{"compound": "amorphous SiO2 with 4.1×10¹⁴ OH/cm²", "system": "reaction O-H* + Ru(EtCp)(dmpd) → O-Ru(EtCp)* + Hdmpd (Ru(EtCp)(dmpd) = (2,4-dimethylpentadienyl)(ethylcyclopentadienyl)ruthenium) at a full inhibitor layer of bis(dimethylamino)dimethylsilane (bound by SiMe2(NMe2)2 + H* → SiC4H12N* + C2H7N; 2.1 per nm²), 1.45 nm² of surface per supercell", "method": "HSE06-D3(BJ)//r2SCAN+rVV10", "remark": "not checked against measurements; one patch of a glass that a learned potential made; the slab has a lower form", "E_TS relative to the separated reactants [eV]": 0.52, "energy barrier with respect to the adsorbed state [eV]": 1.38, "ΔE_TS, inhibited minus uninhibited surface, each at its best site [eV]": 1.07, "reaction energy to the adsorbed products, relative to the separated reactants [eV]": 0.40, "E(separated products) − E(separated reactants) [eV]": 1.69}
{"compound": "bare C54-phase TiSi2(001)", "system": "reaction Mo(cht)(CO)3 → Mo(cht)(CO)2* + CO* (Mo(cht)(CO)3 = tricarbonyl(cycloheptatriene)molybdenum), 1.57 nm² of surface per supercell", "method": "r2SCAN+rVV10", "remark": "this method missed its lab check on barriers; a structure isn't fully relaxed; other bonds change too; the slab has a lower form", "E_TS relative to the separated reactants [eV]": -2.86}